Pb5SSeTe3 in I4mm, no. 107, -0.8% [001] uniaxial strain / GFN1-xTB (tight binding) / ΔE vs. the undeformed cell 0.949 meV/atom / σ_uniaxial (tensile > 0) -1.676 GPa
C15 ZrMn2 / PW91 / total magnetic moment per atom 0.5 Bohr magnetons per atom
Pt2AlO4 in Fd-3m, no. 227 / r²SCAN / wavenumber of the lowest-lying optical phonon at the Brillouin zone centre (negative if imaginary) -432.9 cm^-1
YNbSe2Te2 in P-6m2, no. 187, P = 8 GPa / r²SCAN+D3(BJ) / mean atomic volume 24 Å3/atom